First-principles data

| Crystal | Symmetry | Case | Method | Remark | Result | observed |
|---|---|---|---|---|---|---|
| TiSnO4(100) | I-4m2, no. 119 | 7.7 Å thin film | HSE03 | - | calculated smallest direct gap 4.354 eV | - |
| ordered MgS0.875Se0.125 | P3m1, no. 156 | P atom occupying a S lattice site (site 3 of 7), 4.76% P substitution | PBE0 | - | calculated widest gap near the Fermi level 3.058 eV; calculated gap between filled and empty levels 0.000 eV; net spin moment of the cell 1 μB; largest spin moment on one atom 0.320 μB | - |
| Zn2SiO4 | Pbam | (010) surface, 9.4 Å film | r²SCAN | - | mean distance to the nearest neighbour 1.826 Å; distance between the film's outermost nuclei 7.686 Å; shortest distance between two atoms 1.737 Å | - |
| ZrTiSiGe | P21/m, no. 11 | - | PET-MAD-S 1.6 (machine-learned potential) | - | lowest optical phonon at the zone centre (negative if imaginary) 119.2 cm⁻¹ | - |
| AlSb(110) | F-43m, no. 216 | 10.9 Å thin film | GLLB-SC | - | calculated band gap 1.22 eV | bulk AlSb (zincblende, F-43m): band gap = 1.58 eV (300 K) |
| orthorhombic PtSi | Pnma | (010) surface, 3.6 Å film | AM05 | - | work function 4.97 eV | PtSi (Pnma): work function = 5.4 eV (300 K) |
| BiSbSeTe2 | R3m, no. 160 | ultrathin sheet, layer count 2 | PBE+D3(BJ) | doubtful | ionization potential 4.58 eV | - |
| CaNi2As2 | I4/mmm | (100) surface, 6.2 Å film | PW91 | - | work function 4.06 eV | - |
| CoNi2Si6 | Immm | (100) surface, 5.7 Å film | PBE | - | mean distance to the nearest neighbour 2.318 Å; distance between the film's outermost nuclei 3.882 Å; shortest distance between two atoms 2.283 Å | - |
| CuI | P3m1 | sheet, 2 layers | PBE+D3(BJ) | - | mean distance to the nearest neighbour 2.607 Å; height between the outermost atoms 11.04 Å; mean spacing of the layers 7.153 Å | - |
| NbPO5 | P4/nmm, no. 129 | - | PW91 | doubtful | hole mass (harmonic mean over directions) 2.012 m_e | - |
| ordered Cd0.8Hg0.2S(11-20) | R3m, no. 160 | 4.2 Å thin film | PBE | - | surface energy 0.24 J/m² | - |
| BeGeAs2(11-20) | R3m, no. 160 | 7.7 Å thin film | PBE | - | mean distance to the nearest neighbour 2.291 Å; distance between the film's outermost nuclei 6.268 Å; shortest distance between two atoms 2.191 Å | - |
| MgGeN2(11-20) | P3m1, no. 156 | 4.8 Å thin film | RPBE | - | ionization potential 4.86 eV | - |
| Ga5AlP4As2 | P3m1 | neutral As-on-Ga antisite (site 1 of 5), 36-atom cell | PBE | - | calculated gap between filled and empty levels 0.000 eV | - |
| cotunnite-type BaH2(001) | - | 3.9 Å thin film | r²SCAN | - | calculated smallest direct gap 3.067 eV | - |